First-principles data

formula; space group; method; result
SrCa3V4O12; Pm, #6; r²SCAN+U; "m*_DOS (electrons) 1.3 mₑ; N_c at 300 K 3.9e+19 cm⁻³; gap to the next-higher conduction band in the same spin channel 0.62 eV; effective mass (holes) 5.1 mₑ; m_h* (DOS) 12 mₑ; valence band effective density of states N_v at 300 K 1e+21 cm⁻³"
K5NaCl6; C2/m, #12; r²SCAN+rVV10; "m*_DOS (electrons) 0.44 mₑ; N_c at 300 K 7.4e+18 cm⁻³; energy difference between the first and second conduction bands 1.94 eV; effective mass (holes) 3.8 mₑ; m_h* (DOS) 5.9 mₑ; valence band effective density of states N_v at 300 K 3.6e+20 cm⁻³"
Na4PoSe; P4/mmm; r²SCAN+rVV10; "m*_DOS (electrons) 0.22 mₑ; N_c at 300 K 2.6e+18 cm⁻³; energy difference between the first and second conduction bands 1.28 eV; effective mass (holes) 1.1 mₑ; m_h* (DOS) 6.5 mₑ; valence band effective density of states N_v at 300 K 4.1e+20 cm⁻³"
BaAs2S4; P21/c, #14; r²SCAN+rVV10; "m*_DOS (electrons) 1.9 mₑ; N_c at 300 K 6.7e+19 cm⁻³; energy difference between the first and second conduction bands 0.00 eV; effective mass (holes) 1.3 mₑ; m_h* (DOS) 1.3 mₑ; valence band effective density of states N_v at 300 K 3.7e+19 cm⁻³"